{"compound": "zinc-blende GaP", "system": "Sb dopant on a Ga site (Sb_Ga), spin state with total moment 0 μB for defect charge +2 and 1 μB for defect charge +1", "method": "HISS", "remark": "from an extrapolated curve; such barriers missed their lab check, and real ones can be far lower", "classical barrier to electron trapping by the defect in charge state +2, from configuration-coordinate curves [eV]": 1.20}
{"compound": "c-boron nitride", "system": "Cu on the B site, net spin 2 μB at charge 0 and 1 μB at charge -1, in a metastable form at charge 0", "method": "r²SCAN", "remark": "the carrier changes its orbital on the way; from an extrapolated curve; such barriers missed their lab check, and real ones can be far lower", "classical hole-capture energy barrier from the crossing of the configuration-coordinate curves, initial charge -1 [eV]": 1.00}
{"compound": "α-quartz SiO₂", "system": "Tc dopant on a Si site (Tc_Si), spin state with total moment 1 μB for defect charge +2 and 2 μB for defect charge +1", "method": "HSE06", "remark": "such barriers missed their lab check, and real ones can be far lower", "classical hole-capture energy barrier from the crossing of the configuration-coordinate curves, initial charge +1 [eV]": 0.05, "nonradiative hole capture barrier in the Marcus approximation, charge state +1 before capture [eV]": 0.05}
{"compound": "InGaZnO4", "space_group": "P2/m", "system": "Li on Zn's site next to interstitial F, with its cations ordered, net spin 4 μB at charge +2 and 3 μB at charge +1", "method": "HISS", "remark": "the same atoms are lower as another defect; from an extrapolated curve; such barriers missed their lab check, and real ones can be far lower", "classical barrier to electron trapping by the defect in charge state +2, from configuration-coordinate curves [eV]": 0.74, "Marcus barrier for electron capture in charge state +2 [eV]": 0.78, "nonradiative hole capture barrier in the Marcus approximation, charge state +1 before capture [eV]": 0.14}
{"compound": "α-Al₂O₃", "space_group": "R-3c", "system": "C dopant on an Al site (C_Al), net magnetization 0 μB (q = -1), 1 μB (q = -2), metastable geometry for q = -1", "method": "HSE06", "remark": "it has rearranged away from the named sites; one charge is never the lowest (negative U); one vibration describes it poorly; such barriers missed their lab check, and real ones can be far lower", "classical barrier to electron trapping by the defect in charge state -1, from configuration-coordinate curves [eV]": 0.06, "Marcus barrier for electron capture in charge state -1 [eV]": 0.00, "nonradiative hole capture barrier in the Marcus approximation, charge state -2 before capture [eV]": 1.07}
{"compound": "rutile TiO₂", "system": "Hg dopant on a Ti site (Hg_Ti), spin state with total moment 0 μB for defect charge +2 and 1 μB for defect charge +1", "method": "r²SCAN", "remark": "one charge is never the lowest (negative U); depends on the cell's size; such barriers missed their lab check, and real ones can be far lower", "classical barrier to electron trapping by the defect in charge state +2, from configuration-coordinate curves [eV]": 0.24, "Marcus barrier for electron capture in charge state +2 [eV]": 0.34}
{"compound": "rutile SnO₂", "space_group": "P4₂/mnm", "system": "N dopant on an O site (N_O), spin state with total moment 1 μB for defect charge 0 and 0 μB for defect charge -1", "method": "HSE06", "remark": "such barriers missed their lab check, and real ones can be far lower", "classical barrier to electron trapping by the defect in charge state 0, from configuration-coordinate curves [eV]": 0.10, "Marcus barrier for electron capture in charge state 0 [eV]": 0.10, "classical hole-capture energy barrier from the crossing of the configuration-coordinate curves, initial charge -1 [eV]": 0.56, "nonradiative hole capture barrier in the Marcus approximation, charge state -1 before capture [eV]": 0.51}
{"compound": "baddeleyite (ZrO₂)", "system": "Pb dopant on a Zr site (Pb_Zr), spin state with total moment 1 μB for defect charge -1 and 0 μB for defect charge -2", "method": "HSE06", "remark": "one charge is never the lowest (negative U); the host also self-traps holes; such barriers missed their lab check, and real ones can be far lower", "classical hole-capture energy barrier from the crossing of the configuration-coordinate curves, initial charge -2 [eV]": 1.14, "nonradiative hole capture barrier in the Marcus approximation, charge state -2 before capture [eV]": 0.87}
{"compound": "periclase (MgO)", "system": "Pt dopant on a Mg site (Pt_Mg), spin state with total moment 0 μB for defect charge +2 and 1 μB for defect charge +1", "method": "HSE06", "remark": "the carrier changes its orbital on the way; from an extrapolated curve; such barriers missed their lab check, and real ones can be far lower", "classical barrier to electron trapping by the defect in charge state +2, from configuration-coordinate curves [eV]": 0.68}
{"compound": "Si-I", "system": "C-Au pair (Cᵢ–Au_Si), spin state with total moment 2 μB for defect charge +1 and 1 μB for defect charge 0", "method": "DD-r2SCAN", "remark": "the same atoms are lower as another defect; the spin is unsure; the carrier changes its orbital on the way; from an extrapolated curve; such barriers missed their lab check, and real ones can be far lower", "classical hole-capture energy barrier from the crossing of the configuration-coordinate curves, initial charge 0 [eV]": 0.01}
{"compound": "HfZrO₄", "space_group": "Pc", "system": "Sr dopant on a Hf site (Sr_Hf), spin state with total moment 1 μB for defect charge +1 and 0 μB for defect charge 0", "method": "HSE06", "remark": "the same atoms are lower as another defect; the host also self-traps holes; from an extrapolated curve; such barriers missed their lab check, and real ones can be far lower", "classical hole-capture energy barrier from the crossing of the configuration-coordinate curves, initial charge 0 [eV]": 0.05, "nonradiative hole capture barrier in the Marcus approximation, charge state 0 before capture [eV]": 0.07}
{"compound": "wurtzite GaN", "system": "H-O pair (Hᵢ–O_N), net magnetization 0 μB (q = +2), 1 μB (q = +1), metastable geometry for q = +2", "method": "HSE06", "remark": "one charge is never the lowest (negative U); the pair isn't bound at some charges; such barriers missed their lab check, and real ones can be far lower", "classical hole-capture energy barrier from the crossing of the configuration-coordinate curves, initial charge +1 [eV]": 1.17}